DFT results

| crystal | space group | case | method | result |
|---|---|---|---|---|
| hexagonal La2O2S | P-3m1 | +0.8% biaxial strain in the (0001) plane | MACE-MPA-0 (machine-learned potential) | ΔE vs. the undeformed cell 1.227 meV/atom; mean in-plane stress σ_∥ (positive = tensile) 1.216 GPa |
| ZnO | F-43m | +0.75% biaxial strain in the (001) plane | Tersoff (force field) | ΔE vs. the undeformed cell 0.611 meV/atom; mean in-plane stress σ_∥ (positive = tensile) 1.040 GPa |
| NaInO2 | R-3m | -1.5% uniaxial strain along [0001] | PBE+D4 | ΔE vs. the undeformed cell 1.323 meV/atom; σ_uniaxial (tensile > 0) -1.953 GPa |
| rock-salt LaSb | Fm-3m | -2% biaxial strain in the (001) plane | r²SCAN | ΔE vs. the undeformed cell 13.73 meV/atom; mean in-plane stress σ_∥ (positive = tensile) -3.271 GPa |
| zinc-blende ZnSe | F-43m | -2.4% uniaxial strain along [001] | PET-OMAD-S+D3(BJ) (machine-learned potential) | ΔE vs. the undeformed cell 1.781 meV/atom; σ_uniaxial (tensile > 0) -1.067 GPa |
| zinc-blende AlP | - | -1% biaxial strain in the (001) plane | GFN1-xTB (tight binding) | ΔE vs. the undeformed cell 1.392 meV/atom; mean in-plane stress σ_∥ (positive = tensile) -1.057 GPa |
| cubic CdTe | - | -1.2% biaxial strain in the (001) plane | Stillinger-Weber (force field) | ΔE vs. the undeformed cell 1.961 meV/atom; mean in-plane stress σ_∥ (positive = tensile) -0.779 GPa |
| B2AsSb | P-4m2 | +1% biaxial strain in the (100) plane | PET-OMat-S (machine-learned potential) | ΔE vs. the undeformed cell 2.564 meV/atom; mean in-plane stress σ_∥ (positive = tensile) 2.553 GPa |